Simulation summary

When the (110) face of Pt3Au (Pmmm) (4.6 Å thick) is calculated with TASK (remark: doubtful), the DOS within ~0.2 eV of E_F is 1.475 states/eV per atom.
We ran r2SCAN on the (001) face of LaTaO4 (I4_1/a) (11.5 Å thick) and found that its electron affinity is 2.36 eV.
We ran HSE03 on 413 MAX phase Ti4AlN3 and found that its calculated HOMO-LUMO energy gap ΔE_HL is 0.000 eV.
We ran HSE06 on the (001) face of TaPt3Ni (C2/c) (4.4 Å thick) and found that its DOS within ~0.2 eV of E_F is 0.541 states/eV per atom.
When a neutral lithium monovacancy in Li3SrNb4O12 (Im-3) (40 atoms/cell) is calculated with r2SCAN, the mean radial shift ⟨Δr⟩ of the defect's first neighbours (negative if inward) is 0.123 Å and the maximum atomic displacement in the host lattice is 0.123 Å.
We ran MS1 on the (110) face of Mg2STe (I-42d) (6.4 Å thick) and found that its calculated lowest direct bandgap is 3.070 eV.
When a neutral palladium monovacancy (next to 2 Ca, 8 Pd and 2 Y) in CaYPd6 (P4/mmm) (32-atom simulation cell, with respect to the elemental phases) is calculated with HSE06 (remark: doubtful: it includes the strain energy of another functional's geometry), the E_f is 1.39 eV.
When the (010) face of InGa2As2Sb (Cm) (10.5 Å thick) is calculated with HSE06, the nearest-neighbor distance averaged over all atoms is 2.514 Å, the film thickness t from the outermost nuclear positions is 9.119 Å and the shortest interatomic contact is 2.425 Å.
We ran SevenNet-0+D3(BJ) (machine-learned potential) on Na5HCl4 (C2/m) and found that its formation energy is -1.63 eV atom⁻¹.
We ran SevenNet-l3i5 (machine-learned potential) on a tin-for-bismuth substitution in β-KP2BiSe6 (1/4 substitution) and found that its energy of substitution is 0.02 eV.
We ran LDA on neutral antisite tin on the tantalum sublattice (site 2 of 2) in Ta3Sn (P4/mmm) (Ta-rich limit, 32-atom supercell) (remark: doubtful: it includes the strain energy of another functional's geometry) and found that its E_f is 0.32 eV.
When a neutral cadmium monovacancy (site 6 of 6) in Cd3STe2 (P3m1) (48-atom simulation cell, with respect to the elemental phases) is calculated with r2SCAN, the E_f is 3.16 eV.
We ran PBEsol on the (11-20) face of Cu6Al (R-3m) (3.9 Å thick) and found that its calculated E_gap is 0.00 eV.
When neutral antisite cobalt on the scandium sublattice in ScCoBN (P4/nmm) (32 atoms/cell) is calculated with PBEsol+DMFT, the largest screened d-shell local moment in the paramagnetic phase is 1.912 Bohr magnetons and the maximum instantaneous local moment of a d shell is 2.027 Bohr magnetons.
We ran SevenNet-0 (machine-learned potential) on BaBe2ZnB2O6F2 (P-3) and found that its B_0 is 89 GPa.
We ran r2SCAN on Ta5WCN5 (Pm) and found that its cell parameter a is 5.225 Å, its length of lattice vector b is 2.898 Å and its unit cell dimension c is 9.010 Å.